Simulation summary

CCSD(T)//ωB97X-D3(BJ) run on the gas-phase dissociative electron attachment e⁻ + AlCl2(OSiH3) → AlCl(OSiH3) + Cl⁻ (remark: not checked against measurements) finished: thermochemical threshold energy at 0 K = 1.50 eV
PBE0-D3(BJ)//ωB97X-D3(BJ) run on gas-phase reaction e + C2H5Cl → CH2ClCH2⁺ + H + 2e with rearrangement of the fragment ion, parent molecule: chloroethane finished: thermochemical threshold energy at 0 K = 11.81 eV
B2GP-PLYP-D3(BJ)//ωB97X-D3(BJ) run on gas-phase dissociative ionization e⁻ + AlCl(NMe3) → Al(NMe3)⁺ + Cl + 2 e⁻ (remark: not checked against measurements) finished: thermochemical threshold energy at 0 K = 9.68 eV
B2GP-PLYP-D3(BJ)//ωB97X-D3(BJ) run on gas-phase dissociative ionization e⁻ + IrCp(N2) → Ir(N2) + Cp⁺ + 2 e⁻ (remark: not checked against measurements) finished: thermochemical threshold energy at 0 K = 11.81 eV
B2GP-PLYP-D3(BJ)//ωB97X-D3(BJ) run on gas-phase dissociative ionization e⁻ + La(OMe) → La⁺ + OCH3 + 2 e⁻ (remark: not checked against measurements; an atom's spin-orbit lowering may be too small) finished: thermochemical threshold energy at 0 K = 10.62 eV
r2SCAN-D4//ωB97X-D3(BJ) run on gas-phase ion-pair formation e⁻ + HfCp(NH2)3 → Hf(NH2)3⁺ + Cp⁻ + e⁻ (remark: not checked against measurements) finished: thermochemical threshold energy at 0 K = 8.26 eV
B2GP-PLYP-D3(BJ)//ωB97X-D3(BJ) run on gas-phase dissociative electron attachment e⁻ + MoCpH2 → MoCpH + H⁻ (remark: not checked against measurements; a ground state's spin is unsure) finished: thermochemical threshold energy at 0 K = 2.14 eV
r2SCAN-D4//ωB97X-D3(BJ) run on dissociative electron capture by gaseous CHBrI2 to give CBrI2 + H⁻ (remark: not checked against measurements) finished: thermochemical threshold energy at 0 K = 2.98 eV
ωB97M-V//ωB97X-D3(BJ) run on gas-phase dissociative ionization e⁻ + EtCOOH → CH2C(O)OH + CH3⁺ + 2 e⁻, parent molecule: propionic acid finished: thermochemical threshold energy at 0 K = 13.43 eV
B2GP-PLYP-D3(BJ)//ωB97X-D3(BJ) run on gas-phase dissociative ionization e⁻ + FeCp(SiH3)(CO) → Fe(SiH3)(CO) + Cp⁺ + 2 e⁻ (remark: not checked against measurements; spin-contaminated) finished: thermochemical threshold energy at 0 K = 11.54 eV
B2GP-PLYP-D3(BJ)//ωB97X-D3(BJ) run on the gas-phase dissociative ionization e⁻ + ZnCl(OPh) → ZnCl⁺ + OPh + 2 e⁻ (remark: not checked against measurements; spin-contaminated) finished: thermochemical threshold energy at 0 K = 12.01 eV
B2GP-PLYP-D3(BJ)//ωB97X-D3(BJ) run on gas-phase dissociative electron attachment e⁻ + P(tBu)Cl2 → P(tBu)Cl⁻ + Cl (remark: not checked against measurements) finished: thermochemical threshold energy at 0 K = 2.20 eV
PBE0-D3(BJ)//ωB97X-D3(BJ) run on gas-phase EI fragmentation pathway Mo(CO)(PF3) + e⁻ → [Mo(CO)]⁺ + PF3 + 2e⁻ (remark: not checked against measurements; a ground state's spin is unsure) finished: thermochemical threshold energy at 0 K = 8.03 eV
B2GP-PLYP-D3(BJ)//ωB97X-D3(BJ) run on dissociative electron capture by gaseous TiOCl2 to give TiCl2 + O⁻ (remark: not checked against measurements) finished: thermochemical threshold energy at 0 K = 5.46 eV
r2SCAN-D4//ωB97X-D3(BJ) run on gas-phase ion-pair formation e⁻ + LaCl2(OiPr) → LaCl(OiPr)⁺ + Cl⁻ + e⁻ (remark: not checked against measurements) finished: thermochemical threshold energy at 0 K = 6.89 eV
r2SCAN-D4//ωB97X-D3(BJ) run on gas-phase dissociative electron attachment e⁻ + PhPO3H2 → Ph + PO(OH)2⁻, parent molecule: phenylphosphonic acid (remark: not checked against measurements) finished: thermochemical threshold energy at 0 K = 1.86 eV
r2SCAN-D4//ωB97X-D3(BJ) run on dissociative attachment process e + PbBr2 → Br + PbBr⁻ in the gas phase (remark: not checked against measurements) finished: thermochemical threshold energy at 0 K = 1.62 eV
PBE0-D3(BJ)//ωB97X-D3(BJ) run on the gas-phase dissociative electron attachment e⁻ + HNMe2 → CH2NHMe⁻ + H, parent molecule: dimethylamine (remark: not checked against measurements) finished: thermochemical threshold energy at 0 K = 4.38 eV
PBE0-D3(BJ)//ωB97X-D3(BJ) run on gas-phase dissociative ionization e⁻ + Ta(NtBu)(NMe2)3 → Ta(NMe2)3 + NtBu⁺ (rearranged) + 2 e⁻ (remark: not checked against measurements) finished: thermochemical threshold energy at 0 K = 12.05 eV
CCSD(T)//ωB97X-D3(BJ) run on dissociative ionization of gaseous COI2 into CI2 + O⁺ + 2 e⁻ by electron impact (remark: not checked against measurements) finished: thermochemical threshold energy at 0 K = 20.72 eV
B2GP-PLYP-D3(BJ)//ωB97X-D3(BJ) run on gas-phase dissociative electron attachment e⁻ + CH2(SiMe3)2 → (CH3)3SiCH2Si(CH2)(CH3)2 + H⁻, parent molecule: bis(trimethylsilyl)methane (remark: not checked against measurements) finished: thermochemical threshold energy at 0 K = 3.70 eV
B2GP-PLYP-D3(BJ)//ωB97X-D3(BJ) run on electron-induced heterolytic cleavage CrO2F → CrO2⁺ + F⁻ in the gas phase (remark: not checked against measurements; the double hybrid and the other functionals disagree; spin-contaminated) finished: thermochemical threshold energy at 0 K = 8.66 eV
r2SCAN-D4//ωB97X-D3(BJ) run on gas-phase dissociative ionization e⁻ + iBu → CH3CH(CH)CH3 + H⁺ + 2 e⁻, parent molecule: isobutyl radical (remark: not checked against measurements) finished: thermochemical threshold energy at 0 K = 18.08 eV
B2GP-PLYP-D3(BJ)//ωB97X-D3(BJ) run on electron-induced dipolar dissociation of gaseous MoO2(OH)2 into MoO2(OH)⁺ and OH⁻ (remark: not checked against measurements) finished: thermochemical threshold energy at 0 K = 11.66 eV